Relaxed structures from a DFT study of the reaction Ni(iPr-amd)2* → Ni(iPr-amd)* + iPr-amd* on Ni/Si-terminated NiSi(111) precovered with 3.9 CH3 per nm²

They can include metastable forms and reference structures, such as a clean host or a free molecule. Learned potentials proposed many of the starting structures, and made any amorphous part.

A slab (C6H18Ni56Si64), relaxed in rev-vdW-DF2 with the first 68 atoms held:
144
Lattice="12.7812 0 0 -2.3901 12.0786 0 0 0 27.5" pbc="T T F"
Si 12.391 1.375 6
Si 5.402 4.395 6
Si 11.195 7.415 6
Si 4.207 10.434 6
Ni 7.761 0.351 6.214
Ni 0.773 3.371 6.214
Ni 6.566 6.391 6.214
Ni -0.422 9.41 6.214
Si 2.795 2.331 6.349
Si 8.588 5.351 6.349
Si 1.6 8.37 6.349
Si 7.393 11.39 6.349
Si 8.068 2.721 6.425
Si 1.08 5.741 6.425
Si 6.873 8.76 6.425
Si -0.115 11.78 6.425
Ni 10.09 1.681 6.56
Ni 3.102 4.701 6.56
Ni 8.895 7.721 6.56
Ni 1.907 10.74 6.56
Si 5.46 0.657 6.774
Si 11.253 3.677 6.774
Si 4.265 6.697 6.774
Si 10.058 9.716 6.774
Ni 4.741 2.824 7.511
Ni 10.534 5.844 7.511
Ni 3.546 8.863 7.511
Ni 9.339 11.883 7.511
Ni 1.213 1.257 7.78
Ni 7.007 4.277 7.78
Ni 0.018 7.296 7.78
Ni 5.811 10.316 7.78
Si 7.483 0.404 8.517
Si 0.494 3.424 8.517
Si 6.288 6.443 8.517
Si -0.701 9.463 8.517
Ni 8.646 2.4 8.731
Ni 1.658 5.42 8.731
Ni 7.451 8.439 8.731
Ni 0.463 11.459 8.731
Si 10.668 1.36 8.866
Si 3.16 1.75 8.942
Si 3.68 4.379 8.866
Si 8.953 4.77 8.942
Si 9.473 7.399 8.866
Si 1.965 7.789 8.942
Si 2.485 10.419 8.866
Si 7.758 10.809 8.942
Ni 5.182 0.71 9.077
Ni 10.975 3.73 9.077
Ni 3.987 6.749 9.077
Ni 9.78 9.769 9.077
Si 6.345 2.706 9.291
Si -0.643 5.725 9.291
Si 5.15 8.745 9.291
Si -1.838 11.765 9.291
Ni -0.167 1.853 10.028
Ni 5.627 4.873 10.028
Ni -1.362 7.892 10.028
Ni 4.432 10.912 10.028
Ni 9.087 0.286 10.296
Ni 2.099 3.305 10.296
Ni 7.892 6.325 10.296
Ni 0.903 9.345 10.296
Si 8.368 2.453 11.033
Si 1.38 5.472 11.033
Si 7.173 8.492 11.033
Si 0.185 11.512 11.033
Ni 3.727 1.421 11.218
Ni 8.35 10.498 11.194
Ni 9.511 4.467 11.262
Ni 2.554 7.501 11.269
Si 5.756 0.38 11.442
Si 11.534 3.391 11.411
Si 4.579 6.42 11.429
Si 9.818 6.846 11.442
Si 2.853 9.861 11.396
Si 11.029 0.782 11.472
Ni 6.05 2.735 11.543
Si 4.029 3.791 11.491
Si 10.352 9.431 11.455
Ni -2.128 11.792 11.537
Ni -0.935 5.765 11.564
Ni 4.909 8.802 11.626
Si 0.252 7.758 11.747
Si 1.435 1.728 11.802
Si 7.206 4.753 11.765
Si 6.07 10.786 11.754
Ni 0.702 3.917 12.54
Ni 7.638 0.886 12.728
Ni 6.495 6.969 12.655
Ni -0.55 9.948 12.722
Ni 9.931 2.341 12.837
Ni 2.94 5.357 12.836
Ni 1.764 11.391 12.832
Ni 8.748 8.399 12.866
Si 8.085 10.509 13.543
Si 3.437 1.381 13.605
Si 9.142 4.396 13.631
Ni 10.305 6.457 13.616
Si 2.161 7.398 13.638
Ni 3.276 9.455 13.559
Ni 11.579 0.495 13.68
Ni 4.556 3.483 13.723
Si 6.591 2.52 13.844
Si -1.521 11.656 13.816
Ni 6.828 4.725 13.933
Si -0.572 5.343 13.935
Ni -0.164 7.589 13.896
Ni 5.665 10.619 13.894
Ni 1.087 1.771 14.014
Si 11.87 2.864 13.998
Si 4.861 5.866 14.005
Si 5.123 8.305 14.091
Si 3.641 11.752 14.146
Si 10.634 8.752 14.169
Si 9.33 0.575 14.3
Si 2.349 3.613 14.252
Si 8.145 6.651 14.318
Si 1.117 9.618 14.3
C 5.753 9.155 15.724
H 5.793 10.288 15.736
C 5.808 0.087 16.011
C 10.355 9.287 15.998
H 6.738 8.818 16.058
H 4.802 0.476 16.221
C 9.272 0.957 16.166
C 7.972 6.679 16.219
H 9.314 9.599 16.162
C 0.95 9.844 16.181
H 6.54 0.831 16.35
H 8.662 1.858 16.337
H -1.778 10.12 16.297
H 0.554 10.841 16.43
H 10.295 1.161 16.516
H 6.925 6.545 16.529
H 4.986 8.929 16.483
H 8.556 5.835 16.614
H 10.579 8.425 16.647
H 0.283 9.082 16.607
H 1.937 9.729 16.649
H 3.567 11.247 16.601
H 8.367 7.6 16.67
H 8.857 0.133 16.765
